hafnium zirconium tin selenide HfZrSn₂Se₈, 2D slab, +2.4% uniaxial strain in its plane, at right angles to a shortest lattice vector / GGA-PBEsol / lowest zone-centre optic mode frequency (negative when imaginary) 20.29 cm^-1
rhombohedral Ga₂SeTe (R3m), at 8 GPa / SevenNet-0+D3(BJ) (machine-learned potential) / lowest zone-centre optic mode frequency (negative when imaginary) 34.07 cm^-1
monoclinic S₃Se₅Sn₈ (C2/m) / PET-MAD-S 1.6 (machine-learned potential) / lowest zone-centre optic mode frequency (negative when imaginary) -81.41 cm^-1
GeSi2 (P-3m1), +2.4% uniaxial strain along [1-100] / PET-MAD-S 1.6 (machine-learned potential) / lowest zone-centre optic mode frequency (negative when imaginary) 75.45 cm^-1